{"formula": "ZrMnOs", "sg": "#74", "xc": "r²SCAN", "density [g/cm³]": 11.40, "energy above competing phases [meV/atom]": 3, "cohesive energy [eV/atom]": 6.09, "states at Fermi level [per eV per atom]": 0.76}
{"formula": "hcp elemental iron", "sg": "#194", "xc": "r²SCAN", "magnetic moment [μB/atom]": 2.77, "expt.": "Fe (Im-3m): saturation moment per atom 2.218 μB"}